Computed values

Crystal  Symmetry  Case  Functional  Remark  Result  experiment
CsRbH2  P4/mmm, #123  -  DFT-PBEsol  -  calculated band-gap energy 2.4 eV  -
Co2Ni2GeSi3  Pm, #6  -  DFT-r2SCAN  doubtful: it includes the strain energy of another functional's geometry  formation energy -0.4 eV/atom  -
Sn2Si3Ge5  C2, #5  -3% strain along [100], no Poisson relaxation  DFT-PBEsol  -  average nearest-neighbor distance 2.418 Å; minimum first-shell coordination distance d_min of Sn 2.588 Å; longest Sn–neighbour distance in the first coordination sphere 2.619 Å  -
B3PAsSb  P3m1, #156  -  DFT-PBE  without LO-TO splitting  ω_max(Γ) 741 cm^-1  -
TiPtNi2Si8  Cmmm, #65  -  DFT-PBE  -  near-Fermi-level density of states (DOS, window half-width ≈ 0.4 eV) 0.414 states/eV per atom  -
Ag2InScO4  P-3m1  -  MACE-MPA-0 (machine-learned potential)  without LO-TO splitting  ω_max(Γ) 588 cm^-1  -
α-Zn3P2  P42/nmc  -2% biaxial strain in the (100) plane  PBE0@PBE  -  calculated band-gap energy 1.5 eV  unstrained Zn3P2 (tetragonal, P42/nmc): band gap = 1.5 eV (direct)
La4Al3FeO12  Im-3m, #229  -  DFT-PBE  doubtful  net magnetic moment μ 0.1 μB/atom  -
Pb2ZrNbO6  R3m, #160  -  DFT-PBE  doubtful: it includes the strain energy of another functional's geometry  formation energy -2.2 eV/atom  -
NaCl-type CeS  -  lattice parameters set to LaS values  DFT-r2SCAN  -  bulk modulus B0 64 GPa  unstrained CeS (Fm-3m): bulk modulus = 82 GPa (static compression)
SnTi5N8  R-3m, #166  -  MACE-MPA-0 (machine-learned potential)  -  elastic constant C44 63.11 GPa; νH 0.335; vL (polycrystal) 7.973 km/s; aggregate shear-wave velocity VS 3.975 km/s; Debye temperature (elastic) 591.7 K  -
PtIr2NiSi4  Pm, #6  -  DFT-PBEsol  -  near-Fermi-level density of states (DOS, window half-width ≈ 0.2 eV) 0.198 states/eV per atom  -
Cs2TeI6  Fm-3m, #225  -  PBE0@PBE  -  calculated minimum direct energy gap 2.813 eV  -
RuGe2  Fm-3m, #225  -  PET-OMat-S (machine-learned potential)  -  formation energy 0.0 eV/atom  -
Pd2Ni2SiGe3  Pm, #6  under biaxial strain of +1% in the (001) plane  DFT-PBEsol  -  longest Pd–neighbour distance in the first coordination sphere 2.982 Å; strain along the (001) plane normal -1.207 %  -
Pd2GeSi  Pmn21  -2% biaxial strain in the (100) plane  DFT-PBEsol  -  longest Si–neighbour distance in the first coordination sphere 2.866 Å; strain along the (100) plane normal 3.098 %  -
Al4In4Sb5As3  P3m1, #156  -  DFT-PBE  -  average volume per atom 31 Å3/atom  -
rutile GeO2  -  +0.8% strain applied along the [100] axis  DFT-PBE  -  softest optical mode frequency at q = 0 (negative if unstable) 152.9 cm^-1  -
SrRuO3  Imma, #74  under biaxial strain of -0.75% in the (001) plane  DFT-PBE  -  cell length a 5.526 Å; unit-cell parameter b 7.817 Å; c-axis lattice parameter 5.697 Å; volumetric mass density 6.389 g/cm^3; average nearest-neighbor distance 2.095 Å; minimum first-shell coordination distance d_min of Ru 1.994 Å  unstrained SrRuO3 (orthorhombic, Pnma): density = 6.484 g/cm³
GeSiO4  P2_1, #4  under biaxial strain of +0.75% in the (001) plane  DFT-PBE  -  hole effective mass (harmonic mean over directions) 2.774 m₀  -
LiVF3  R-3, #148  under biaxial strain of +0.5% in the (0001) plane  WC  -  maximum local spin moment 2.273 μB  -
NbReS2Se2  P3m1, #156  -  optB88-vdW  -  formation energy -0.7 eV/atom  -
Ba2LaNbO6  C2/m, #12  under biaxial strain of -2% in the (001) plane  RPBE  doubtful  CBM effective mass 0.79 m₀  -
CrTi4NbN6  P-3m1  -  DFT (LDA)  -  net magnetic moment μ 0.2 μB/atom  -